DFT results

| Compound | Space group | System | Functional | Remark | Energy above the most favorable adatom position on the terrace [eV] |
|---|---|---|---|---|---|
| Ru | P6_3/mmc, no. 194 | indium impurity atom on the (0001) facet, In adsorbed at a terrace fcc site, unreconstructed stepped (01-19) surface with the A step (close-packed, square microfacet), 10.5 Å mean terrace width, A/B steps alternating, 1 In every 8.1 Å along the step direction | PBEsol | not checked against measurements; on a coarse k-mesh | 0.06 |